{"compound": "Ba3UTe7", "space_group": "Imm2", "method": "r2SCAN+rVV10", "saturation magnetization [T]": 0.056, "spin polarization at the Fermi level [%]": 57}
{"compound": "Sc4CuZnGa2", "space_group": "R-3m", "method": "r2SCAN", "second-order elastic constant C11 [GPa]": 173, "second-order elastic constant C12 [GPa]": 54.0, "second-order elastic constant C13 [GPa]": 37.7, "second-order elastic constant C33 [GPa]": 190, "second-order elastic constant C44 [GPa]": 46.0, "second-order elastic constant C14 [GPa]": -20.6}
{"compound": "KPdPaS3", "space_group": "Cmcm", "method": "r2SCAN", "m_e* [m0]": 9.70}
{"compound": "SrMnGaP", "space_group": "P4/nmm, No. 129", "method": "r2SCAN+rVV10", "logarithmic volume derivative of the magnetic moment": 0.56, "B [GPa]": 50.8}
{"compound": "Sr2Al7", "space_group": "P-3m1, No. 164", "method": "r2SCAN", "G [GPa]": 38.0, "tensile modulus [GPa]": 93.2, "Poisson's ratio": 0.23, "D_calc [g/cc]": 3.07, "B [GPa]": 56.3, "A^U": 0.05}
{"compound": "ScInSnF6", "space_group": "P3m1, No. 156", "method": "r2SCAN+rVV10", "second-order elastic constant C11 [GPa]": 59.0, "second-order elastic constant C12 [GPa]": 31.6, "second-order elastic constant C13 [GPa]": 11.2, "second-order elastic constant C33 [GPa]": 17.9, "second-order elastic constant C44 [GPa]": 15.0, "second-order elastic constant C14 [GPa]": 2.9}
{"compound": "Na8P8O24·6H2O", "space_group": "P-1", "method": "r2SCAN", "second-order elastic constant C45 [GPa]": -3.3, "second-order elastic constant C46 [GPa]": 1.6, "second-order elastic constant C56 [GPa]": 0.3}
{"compound": "Ba6Sn2Ge", "space_group": "P-62m, No. 189", "method": "r2SCAN", "bare plasma frequency ω_pl [eV]": 0.37, "RMS Fermi velocity [×10⁵ m/s]": 4.14, "lowest free-carrier plasma energy [eV]": 0.29, "maximum Drude plasma frequency [eV]": 0.50, "ρ × λ (best axis) [×10⁻¹⁶ Ω m²]": 862}
{"compound": "Ho8CoGa3", "space_group": "P6_3mc, No. 186", "method": "r2SCAN", "G [GPa]": 33.1, "tensile modulus [GPa]": 84.3, "Poisson's ratio": 0.27, "D_calc [g/cc]": 9.06, "B [GPa]": 61.0, "A^U": 0.53}
{"compound": "FrTl(SeO4)2", "space_group": "R-3", "method": "r2SCAN", "formation energy per atom [eV atom⁻¹]": -0.97}
{"compound": "Sc2Mg3Cu4", "space_group": "P-3m1", "method": "r2SCAN", "DOS at the Fermi level [per eV per atom]": 0.56}
{"compound": "CoSnSb", "space_group": "F-43m, No. 216", "method": "r2SCAN", "per-atom electron population of the occupied Co(3d) states": 8.1, "occupied Co 3d band centre relative to E_F [eV]": -1.74, "per-atom electron population of the occupied Sn(5s) states": 1.5, "occupied Sn 5s band centre relative to E_F [eV]": -7.84, "per-atom electron population of the occupied Sn(5p) states": 2.6, "occupied Sn 5p band centre relative to E_F [eV]": -4.29}
{"compound": "Y2ZrO5", "space_group": "Pnma, No. 62", "method": "r2SCAN shifted to the HSE06 gap", "refractive index in the long-wavelength limit": 2.09, "ε_inf": 4.35, "n(589 nm)": 2.12, "double refraction at long wavelengths": 0.048, "Δn at 589 nm": 0.051, "Abbe number (ν_d)": 44}
{"compound": "Sr4AuBi2", "space_group": "R-3m", "method": "r2SCAN+rVV10", "bare conduction-electron plasma energy E_p [eV]": 2.49, "position of the lowest plasmon resonance [eV]": 8.34, "solar-weighted absorptance of an optically thick sample [%]": 63, "luminous transmittance of a 10 nm thick film [%]": 41, "width of the photon-energy range with hyperbolic dispersion [eV]": 0.00, "average interband ε₂ between 800 and 2500 nm": 7.7}
{"compound": "NbPN3", "space_group": "Amm2", "method": "r2SCAN", "B_0 [GPa]": 205}
{"compound": "Sc2Rh3Si", "space_group": "P6_3/mmc, No. 194", "method": "r2SCAN", "average interband ε₂ between 800 and 2500 nm": 41}
{"compound": "SrIrIn3", "space_group": "Imma, No. 74", "method": "r2SCAN", "per-atom electron population of the occupied Ir(5d) states": 8.2, "occupied Ir 5d band centre relative to E_F [eV]": -2.88, "per-atom electron population of the occupied In(5s) states": 1.2, "occupied In 5s band centre relative to E_F [eV]": -5.92, "per-atom electron population of the occupied In(5p) states": 2.2, "occupied In 5p band centre relative to E_F [eV]": -2.91}
{"compound": "MgZrAu2Ga2", "space_group": "P-6m2, No. 187", "method": "r2SCAN", "DOS at the Fermi level [per eV per atom]": 0.25}
{"compound": "Ti3Nb2Pt", "space_group": "Cmmm, No. 65", "method": "r2SCAN", "width of the photon-energy range with hyperbolic dispersion [eV]": 0.00, "average interband ε₂ between 800 and 2500 nm": 61}
{"compound": "Y2Pd5Ag", "space_group": "Pbam", "method": "r2SCAN", "ρλ figure of merit along the worst transport axis [×10⁻¹⁶ Ω m²]": 25.2}
{"compound": "BaAsSe3", "space_group": "Pna2_1, No. 33", "method": "r2SCAN+rVV10", "d_NN(As–Se) [angstrom]": 2.32, "d_NN(Ba–Se) [angstrom]": 3.29}
{"compound": "Y3Pd12Al", "space_group": "P4/mmm", "method": "r2SCAN", "CIELAB lightness": 77, "a* coordinate in CIELAB color space": -1, "yellowness (b*)": -4, "chroma C*": 4}
{"compound": "Ag2ZnSiTe4", "space_group": "I-4", "method": "r2SCAN+rVV10", "per-atom electron population of the occupied Ag(4d) states": 9.9, "mean energy of the filled silver 4d states measured from the valence band edge [eV]": -3.93, "per-atom electron population of the occupied Zn(3d) states": 10, "mean energy of the filled zinc 3d states measured from the valence band edge [eV]": -7.21, "per-atom electron population of the occupied Si(3p) states": 2.5, "per-atom electron population of the occupied Te(5s) states": 1.8}
{"compound": "ZrPO4", "space_group": "Cm", "method": "r2SCAN", "conduction-band density-of-states effective mass [m0]": 3.1, "N_C (300 K) [per cm³]": 1.4e+20, "energy offset of the second conduction band from the first [eV]": 0.45, "m_h [m0]": 3.0, "density of states effective mass of holes [m0]": 5.4, "effective density of states at the valence band edge at 300 K [per cm³]": 3.2e+20}
{"compound": "Ba5Mg2Zn", "space_group": "Pbam, No. 55", "method": "r2SCAN", "Ba 5d projected DOS at the Fermi level (states/eV per Ba atom)": 1.08, "Zn 3d projected DOS at the Fermi level (states/eV per Zn atom)": 0.005}
{"compound": "Sc4ZnSnN2", "space_group": "P-6m2, No. 187", "method": "r2SCAN", "average QTAIM charge of Sc [e]": 1.60, "average QTAIM charge of Zn [e]": -1.30, "average QTAIM charge of Sn [e]": -1.11, "average QTAIM charge of N [e]": -2.00}
{"compound": "NbFeSi2", "space_group": "Pbam, No. 55", "method": "r2SCAN", "formation energy per atom [eV atom⁻¹]": -0.48}
{"compound": "La2Zr3Si4", "space_group": "P21/c", "method": "r2SCAN", "second-order elastic constant C44 [GPa]": 59.7, "second-order elastic constant C55 [GPa]": 61.0, "second-order elastic constant C66 [GPa]": 76.9, "second-order elastic constant C15 [GPa]": -6.2, "second-order elastic constant C25 [GPa]": 0.9, "second-order elastic constant C35 [GPa]": -1.9}
{"compound": "GaCrTiO6", "space_group": "P4_2nm, No. 102", "method": "r2SCAN+U", "average spin moment m_s per Cr site including the moments it induces [μB]": 1}
{"compound": "Sc3CS2", "space_group": "Immm, No. 71", "method": "r2SCAN", "average QTAIM charge of Sc [e]": 1.72, "average QTAIM charge of C [e]": -2.21, "average QTAIM charge of S [e]": -1.48}
{"compound": "Hf3ZnO", "space_group": "Cmcm, No. 63", "method": "r2SCAN", "B_0 [GPa]": 161}
{"compound": "AgNb4O9(AsO4)", "space_group": "Cmcm, No. 63", "method": "r2SCAN", "computed direct gap E_g^dir [eV]": 2.79}